Compound & System & Theory & Remark & Result \\
\hline
bilayer ZnCl$_{2}$ in the CdI$_{2}$ structure, parallel, AbC BcA stacked & site letters run upward through the stack, cations lowercase and anions uppercase & r2SCAN+rVV10 & rough, as the fitted sliding curve is poor & rigid-layer shear mode frequency 17.5 1/cm \\
In$_{2}$SSe bilayer of GaSe-type layers in AbbA CbbC stacking, the lower layer S-In-In-Se and the upper Se-In-In-S from the bottom & site letters run upward through the stack, cations lowercase and anions uppercase & rev-vdW-DF2 & not checked against measurements & rigid-layer shear mode frequency 13.8 1/cm; layer-breathing phonon frequency with the layers treated as rigid 23.2 1/cm \\